Simulation summary

Calculations on ScTi2TaC4 in R-3m, no. 166 with r2SCAN yield an atomic volume of 11.0 Å³/atom.

Calculations on half-Heusler TaRuSb with HSE06 yield a calculated Eg^dir of 2.60 eV, a calculated band gap including spin-orbit coupling of 1.27 eV, a density ρ of 11.66 g/cm3 and an energy relative to competing phases of -142 meV per atom.

Calculations on the Ni3Ga2Al (11-20) surface in P-3m1, no. 164 with RPA, on RPBE's structures yield a CO adsorption energy (RPA) of -0.72 eV.

Calculations on Co3Ru3In2Al4 in P4/mmm, no. 123 with r2SCAN yield a density ρ of 8.33 g/cm3, an energy relative to competing phases of 118 meV per atom, an atomisation energy per atom of 4.72 eV atom⁻¹ and a total DOS at the Fermi energy of 0.31 per eV per atom.

Calculations on YOsB2 in Pnma, no. 62 with r2SCAN yield an atomic volume of 12.4 Å³/atom.

Calculations on HfAs2 in Pnma with r2SCAN yield a G of 80 GPa and a Young modulus of 198 GPa.

With r2SCAN, we obtain for thiospinel CuTi2S4 in Fd-3m, no. 227 a largest atomic magnetic moment of 0.31 Bohr magnetons, a saturation magnetic polarisation Js of 0.07 T, an unsigned degree of spin polarisation at EF of 55 % and a magnetic energy difference ΔE = E_other − EFM (lowest-energy other order) of 7 meV per magnetic atom.

Calculations on Ba9Zr8TeO27 in Cm, no. 8 with DD-r²SCANH with spin-orbit coupling yield a calculated Eg of 3.31 eV.

Calculations on RbHfO3 in Pm-3m, no. 221 with r2SCAN yield a bulk modulus B0 of 146 GPa.

Calculations on Ho2Sn2O7 in Fd-3m with r²SCAN+rVV10 yield a density ρ of 8.20 g/cm3 and an energy relative to competing phases of -66 meV per atom.

Calculations on ZrCl2 in P6_3/mmc, no. 194 with HSE06+D3 yield a magnetization M of 0.00 μB per atom.

With HSEsol, we obtain for MnZn15Ge16As24P8 in P1, no. 1 (remark: the magnetic order is undecided) a largest atomic magnetic moment of 4.17 Bohr magnetons and a saturation magnetic polarisation Js of 0.04 T.

With r2SCAN, we obtain for the (0001) surface of CoTe in P-3m1 a surface energy of 0.05 J/m².

As measured, TiNi (B2, Pm-3m) has a formation enthalpy of -67.7 kJ/mol (298.15 K, calorimetry). Calculations on TiNi in I4_1/amd, no. 141 with r2SCAN yield an E_form of -0.30 eV atom⁻¹.

Calculations on Ba10(O2)(PO4)6 in P-1 with PBE0 yield a calculated Eg of 5.23 eV.

With r2SCAN, we obtain for Cs3BSe3 in R-3c an atomic volume of 41.8 Å³/atom.

As measured, CdI2 (hexagonal) has a formation enthalpy of -203.3 kJ/mol (298 K). Calculations on CdI2 in P4_2/nmc, no. 137 with r²SCAN+D4 yield an E_form of -0.71 eV atom⁻¹.

With r²SCAN, with HSE06's ε∞, we obtain for Gd2MgHfO6 in P2_1/c, no. 14 a highest Γ-point phonon frequency including LO–TO splitting of 689 cm⁻¹.

With r2SCAN, we obtain for CuZnAlS3 in C222_1, no. 20 a density ρ of 3.70 g/cm3, an energy relative to competing phases of 45 meV per atom and an atomisation energy per atom of 3.90 eV atom⁻¹.

Calculations on SrIn2S4 in I422, no. 97 with HSE06 yield a calculated Eg^dir of 3.35 eV.

Calculations on the Ca7Nb2O12 (11-1) surface in P2/c, no. 13 with r2SCAN yield a surface energy of 1.04 J/m².

Calculations on Y3Pd2 in R-3 with r2SCAN yield an atomic volume of 24.5 Å³/atom.

With r2SCAN, we obtain for the Cu3Se2 (112) surface in Imma, no. 74 a surface energy of 0.43 J/m².

With r2SCAN, we obtain for Ta2Co9Ga in P-3m1 an E_form of -0.02 eV atom⁻¹.